Simulation summary

Q: What does transition-state theory on r2SCAN+rVV10 give for one triplet O2 molecule in fluorosilicate glass (SiOF) with 7% F (modelled as Si36F8O68) (at one cell's bottleneck, centred 2.51 Å from the nearest atom of the undisturbed glass, closest contact O to F 2.64 Å) (remark: not checked against measurements; the glass is a bond-switching model; the search can miss sites where the gas takes an electron or reacts; uncertain by an order of magnitude or more; a real film may be far more permeable)?
A: The base-10 logarithm of the gas permeability of that cell in mol/(m·s·Pa) at 25 °C in the dilute limit is -15.2, the base-10 logarithm of the gas permeability of that cell in mol/(m·s·Pa) at 200 °C in the dilute limit is -15.0, the base-10 logarithm of the gas permeability of that cell in mol/(m·s·Pa) at 400 °C in the dilute limit is -14.8 and the base-10 logarithm of the gas permeability of that cell in mol/(m·s·Pa) at 900 °C in the dilute limit is -14.5.

Q: What does r2SCAN+rVV10 give for MoO2Cl2 adsorbed on a full inhibitor layer of butyltrihydroxysilane (bound by Si(nBu)(OH)3 + NH2* → SiC4H11O3* + NH3; 3.4 per nm²) on amorphous Si3N4 with 4.3 NH2 and 4.3 NH per nm² (1.16 nm² cell) (remark: not checked against measurements; one patch of a glass that a learned potential made; the slab has a lower form)?
A: The adsorption energy for molecular (undissociated) adsorption, negative if favourable is -0.59 eV.

Q: What does rev-vdW-DF2//r2SCAN+rVV10 give for the etch step SF4(g) → F (on 1 Ge) + SF3 (on 1 Ge) (SF4 breaking its S-F bond) on bare p(2×2)-reconstructed Ge(100) surface (buckled dimers) (1.28 nm² surface cell) (remark: not checked against measurements)?
A: The energy change on adsorption of the intact reactant (negative if bound) is -0.53 eV and the ΔE$_{rxn}$ from isolated reactants to product is -2.50 eV.

Q: What does r2SCAN on r2SCAN+rVV10 geometries give for a surface Mo atom (bonded to 2 O and 10 Mo, and to N of the adsorbate; 1.0 Å below the adsorbate-free surface's top heavy atom) beside reacted Hf(NMe2)4 (split into C6H18HfN3 (on Mo and O) and C2H6N (on Mo)) on Mo(110), with half a layer of O in threefold hollows (2×1) (coverage 0.89 per nm²) (remark: other products may be lower)?
A: The net Bader charge of the molybdenum atom in the ground state is 0.81 e and the net Bader charge of the core-ionized molybdenum atom, core-hole charge included is 0.35 e.

Q: What does optB88-vdW//rev-vdW-DF2 give for the reaction SiBrI2* → SiI2* + Br* on Si-terminated tetragonal WSi2(112) (remark: not checked against measurements; a pose with a barely broken bond is lower)?
A: The reaction energy E$_{rxn}$, non-interacting separate adsorbates is -0.57 eV.

Task: estimate the LC-ωPBE-D3(BJ)/SMD//B3LYP-D4 result for the aqueous cleavage of the Si-O bond of Si(CH3)3-OSi(OH)3 (a cluster model of a silylated oxide or low-k film) by HF with acetic acid (3 further explicit waters, etchant at 1 mol/L, its parts already together, associative path) (remark: this method missed its lab check).
Answer: Gibbs free energy barrier at 25 °C (largest rise from the reactants or any preceding minimum) 94.2 kJ mol⁻¹ and per-bond log10 TST rate (rate in s⁻¹) for 1 M preassociated etchant at T = 25 °C -3.7

Task: estimate the r2SCAN with HSE06 band edges result for the point defect Co$_\text{i}$ in α-gallium sesquioxide in R$\bar{3}$c (remark: a lower state may be missing).
Answer: E$_{ZPL}$ (hole capture, initial charge +1) 3.36 eV, reorganisation energy λ for hole capture by a centre of charge +1 0.95 eV, average vibrational quantum for hole capture by a center of charge +1 64 meV, Huang–Rhys factor (lower bound) for hole capture in the +1 charge state 14.8, classical energy barrier for hole capture by multiphonon emission at charge +1 1.52 eV and emission FWHM at 300 K for hole capture in charge state +1 0.63 eV

Q: What does optB88-vdW//r2SCAN+rVV10 give for MoCl5 adsorbed on a full inhibitor layer of acetic acid (bound by AcOH + OH* → C2H3O2* + H2O; 4.5 per nm²), less one molecule per cell, on hydroxylated ($\bar{1}$11) surface of monoclinic ZrO$_2$, with 4.5 bridging OH groups per nm² (1.33 nm² supercell) (remark: not checked against measurements)?
A: The adsorption energy for molecular (undissociated) adsorption, negative if favourable is -1.12 eV.